| Crystal | Symmetry | Theory | Remark | Formation energy [eV/atom] | experimental value |
|---|---|---|---|---|---|
| WCu₅ | #155 | MACE-MPA-0 (machine-learned potential) | - | 0.3 | - |
| Sr2NiAl2Ga | P-6m2 | BLYP | - | -0.5 | - |
| Y₂Si | #63 | optB88-vdW | - | -0.6 | - |
| Fe4AlGe3 | Im-3m | PBEsol | - | -0.2 | - |
| WPd₃Cu₂ | #123 | rVV10 | - | -0.1 | - |
| Ba₃Zn₂ | #164 | PET-OMAD-S (machine-learned potential) | - | -0.1 | - |
| TaSb2 | Immm | PBEsol | - | 0.5 | - |
| Cd₃SbClI₂ | #6 | PBEsol | - | -0.5 | - |
| Y₂In₂Se₃S₃ | #8 | LDA | doubtful: it includes the strain energy of another functional's geometry | -1.3 | - |
| ZrTa2AlC2 | P63mc | HSE06 | doubtful: it includes the strain energy of another functional's geometry | -0.8 | - |
| ScAlWO6 | P-31c | r²SCAN | - | -2.9 | - |
| Ir₆Zn₃ZrAl₂ | #71 | N12 | - | -0.6 | - |
| CsTlIn2Cl4 | P2/m | MS2 | doubtful: it includes the strain energy of another functional's geometry | -1.1 | - |
| ZnMnSn | #129 | PET-OMat-S (machine-learned potential) | not the ground state | 0.0 | - |
| Cu₃Zn | #139 | PET-OMAD-S (machine-learned potential) | - | -0.1 | Cu3Zn (phase not stated): formation enthalpy -30.1 kJ/mol (298 K) |
| CuZnHgBS4 | I-4 | MS1 | doubtful: it includes the strain energy of another functional's geometry | -0.4 | - |
| Pb₃Zn₂SeTe₄ | #160 | optB88-vdW | - | -0.3 | - |
| CuGeBiTe | R3m | PBEsol | - | 0.1 | - |
| Ta2Nb2As5P3 | P1 | rev-vdW-DF2 | doubtful: it includes the strain energy of another functional's geometry | -0.6 | - |
| Pb2SeTe | Pmmn | PBEsol | - | -0.4 | - |
| CuTiP2 | P4/nmm | r²SCAN | - | -0.7 | - |
| CuC2P3 | Cmcm | LDA | - | 0.8 | - |
| Sc2NbZn | P4/mmm | mBEEF | - | -0.1 | - |
| VIrMn | #194 | SevenNet-0 (machine-learned potential) | - | -0.3 | - |
| AuMgCu₂ | #123 | PET-OMAD-S (machine-learned potential) | - | -0.2 | - |
| Ca₄AuCu | #97 | PET-MAD-S 1.6 (machine-learned potential) | - | -0.3 | - |
| BaCuScSe₃ | #11 | vdW-DF3-opt1 | doubtful: it includes the strain energy of another functional's geometry | -1.5 | - |
| Ba₂EuCaMg₂ | #139 | PBEsol | not the ground state | 0.0 | - |
| NbWSiC₃ | #156 | BEEF-vdW | - | 0.2 | - |
| CaPd3B | P4mm | r2SCAN+rVV10 | doubtful: it includes the strain energy of another functional's geometry | -0.6 | - |
| Rb2CdI3Cl | Immm | r²SCAN | - | -1.5 | - |
| Ti₃Zn₂Cd | #65 | r2SCAN+D3(BJ) | - | -0.2 | - |